{"compound": "tetragonal MgHf12In3", "space_group": "P4/mmm, no. 123", "method": "r2SCAN", "mean Bader charge (Mg) [e]": 1.48, "mean Bader charge (Hf) [e]": 0.20, "mean Bader charge (In) [e]": -1.28}
{"compound": "YAlSi", "space_group": "Cmcm", "method": "r2SCAN", "mean Bader charge (Y) [e]": 1.55, "mean Bader charge (Al) [e]": 0.76, "mean Bader charge (Si) [e]": -2.31}
{"compound": "monoclinic SrLa3Rh4O12", "space_group": "Pm, no. 6", "method": "r2SCAN", "mean Bader charge (Sr) [e]": 1.62, "mean Bader charge (La) [e]": 2.16, "mean Bader charge (Rh) [e]": 1.39, "mean Bader charge (O) [e]": -1.14}
{"compound": "tetragonal NbVB", "space_group": "I4/mmm, no. 139", "method": "r2SCAN", "mean Bader charge (Nb) [e]": 1.08, "mean Bader charge (V) [e]": 0.57, "mean Bader charge (B) [e]": -1.65}
{"compound": "cubic CdCr4Se8", "space_group": "F-43m, no. 216", "method": "r2SCAN", "mean Bader charge (Cd) [e]": 0.78, "mean Bader charge (Cr) [e]": 1.24, "mean Bader charge (Se) [e]": -0.72}
{"compound": "tetragonal Nb5Pd4Au", "space_group": "P4/mmm, no. 123", "method": "r2SCAN", "mean Bader charge (Nb) [e]": 0.91, "mean Bader charge (Pd) [e]": -0.91, "mean Bader charge (Au) [e]": -0.93}
{"compound": "MgAuSb", "space_group": "F-43m", "method": "r2SCAN", "mean Bader charge (Mg) [e]": 1.64, "mean Bader charge (Au) [e]": -1.43, "mean Bader charge (Sb) [e]": -0.21}
{"compound": "monoclinic Rb2Sc2USe6", "space_group": "C2/m, no. 12", "method": "r2SCAN+rVV10", "mean Bader charge (Rb) [e]": 0.81, "mean Bader charge (Sc) [e]": 1.82, "mean Bader charge (U) [e]": 1.99, "mean Bader charge (Se) [e]": -1.21}
{"compound": "trigonal SrNiCoF6", "space_group": "P-31c, no. 163", "method": "r2SCAN+U", "mean Bader charge (Sr) [e]": 1.75, "mean Bader charge (Ni) [e]": 1.49, "mean Bader charge (Co) [e]": 1.54, "mean Bader charge (F) [e]": -0.80}
{"compound": "CaMg6Ga6", "space_group": "Immm", "method": "r2SCAN", "mean Bader charge (Ca) [e]": 1.31, "mean Bader charge (Mg) [e]": 1.37, "mean Bader charge (Ga) [e]": -1.49}
{"compound": "NbPtAu", "space_group": "Cmcm", "method": "r2SCAN", "mean Bader charge (Nb) [e]": 1.36, "mean Bader charge (Pt) [e]": -0.90, "mean Bader charge (Au) [e]": -0.46}
{"compound": "SrBi2O4", "space_group": "I41", "method": "r2SCAN", "mean Bader charge (Sr) [e]": 1.66, "mean Bader charge (Bi) [e]": 1.77, "mean Bader charge (O) [e]": -1.30}
{"compound": "tetragonal CaMnFeF6", "space_group": "P4_2nm, no. 102", "method": "r2SCAN+U", "mean Bader charge (Ca) [e]": 1.69, "mean Bader charge (Mn) [e]": 1.66, "mean Bader charge (Fe) [e]": 1.61, "mean Bader charge (F) [e]": -0.83}
{"compound": "tetragonal Nb2NiPd", "space_group": "P4/mmm, no. 123", "method": "r2SCAN", "mean Bader charge (Nb) [e]": 0.83, "mean Bader charge (Ni) [e]": -0.60, "mean Bader charge (Pd) [e]": -1.07}
{"compound": "orthorhombic CeFe2Al8", "space_group": "Pbam, no. 55", "method": "r2SCAN", "mean Bader charge (Ce) [e]": 1.19, "mean Bader charge (Fe) [e]": -4.11, "mean Bader charge (Al) [e]": 0.88}
{"compound": "hexagonal Hf4Al3", "space_group": "P6/mmm, no. 191", "method": "r2SCAN", "mean Bader charge (Hf) [e]": 0.57, "mean Bader charge (Al) [e]": -0.76}
{"compound": "Sc6Pd5Pt", "space_group": "Immm", "method": "r2SCAN", "mean Bader charge (Sc) [e]": 1.62, "mean Bader charge (Pd) [e]": -1.54, "mean Bader charge (Pt) [e]": -2.01}
{"compound": "triclinic SrAu6Al3", "space_group": "P1, no. 1", "method": "r2SCAN", "mean Bader charge (Sr) [e]": 1.47, "mean Bader charge (Au) [e]": -1.18, "mean Bader charge (Al) [e]": 1.87}
{"compound": "tetragonal CrAl3", "space_group": "I4/mmm, no. 139", "method": "r2SCAN", "mean Bader charge (Cr) [e]": -0.24, "mean Bader charge (Al) [e]": 0.08}
{"compound": "Ca3Mg4", "space_group": "P63/m", "method": "r2SCAN", "mean Bader charge (Ca) [e]": 1.16, "mean Bader charge (Mg) [e]": -0.87}
{"compound": "BaRh(PO4)2", "space_group": "C2/m", "method": "r2SCAN", "mean Bader charge (Ba) [e]": 1.72, "mean Bader charge (Rh) [e]": 1.79, "mean Bader charge (P) [e]": 3.86, "mean Bader charge (O) [e]": -1.40}
{"compound": "Cr3Se8", "space_group": "R-3", "method": "r2SCAN", "mean Bader charge (Cr) [e]": 1.23, "mean Bader charge (Se) [e]": -0.46}
{"compound": "Sc3IrPd2Sn3", "space_group": "P-62m", "method": "r2SCAN", "mean Bader charge (Sc) [e]": 1.60, "mean Bader charge (Ir) [e]": -1.62, "mean Bader charge (Pd) [e]": -1.46, "mean Bader charge (Sn) [e]": -0.08}
{"compound": "rhombohedral Fr2LiAl3F12", "space_group": "R-3m, no. 166", "method": "r2SCAN", "mean Bader charge (Fr) [e]": 0.96, "mean Bader charge (Li) [e]": 0.93, "mean Bader charge (Al) [e]": 2.64, "mean Bader charge (F) [e]": -0.90}
{"compound": "orthorhombic YMg2Pd", "space_group": "Cmcm, no. 63", "method": "r2SCAN", "mean Bader charge (Y) [e]": 1.46, "mean Bader charge (Mg) [e]": 1.05, "mean Bader charge (Pd) [e]": -3.39}
{"compound": "RhIr5B4", "space_group": "C2/m", "method": "r2SCAN", "mean Bader charge (Rh) [e]": 0.04, "mean Bader charge (Ir) [e]": -0.25, "mean Bader charge (B) [e]": 0.30}
{"compound": "FeZrCl6", "space_group": "C2/c", "method": "r2SCAN+U+rVV10", "mean Bader charge (Fe) [e]": 1.37, "mean Bader charge (Zr) [e]": 2.46, "mean Bader charge (Cl) [e]": -0.64}
{"compound": "monoclinic La6Ag2AuC", "space_group": "P2_1/c, no. 14", "method": "r2SCAN", "mean Bader charge (La) [e]": 1.15, "mean Bader charge (Ag) [e]": -1.61, "mean Bader charge (Au) [e]": -1.62, "mean Bader charge (C) [e]": -2.08}
{"compound": "monoclinic Tl3I2Cl", "space_group": "C2/c, no. 15", "method": "r2SCAN+rVV10", "mean Bader charge (Tl) [e]": 0.63, "mean Bader charge (I) [e]": -0.58, "mean Bader charge (Cl) [e]": -0.73}
{"compound": "tetragonal Pd5Au2Bi", "space_group": "I4/mmm, no. 139", "method": "r2SCAN", "mean Bader charge (Pd) [e]": -0.09, "mean Bader charge (Au) [e]": -0.12, "mean Bader charge (Bi) [e]": 0.70}
{"compound": "tetragonal ZrTiPt6", "space_group": "P4/mmm, no. 123", "method": "r2SCAN", "mean Bader charge (Zr) [e]": 1.96, "mean Bader charge (Ti) [e]": 1.70, "mean Bader charge (Pt) [e]": -0.61}
{"compound": "orthorhombic NiCu2Al6", "space_group": "Immm, no. 71", "method": "r2SCAN", "mean Bader charge (Ni) [e]": -3.65, "mean Bader charge (Cu) [e]": -2.91, "mean Bader charge (Al) [e]": 1.58}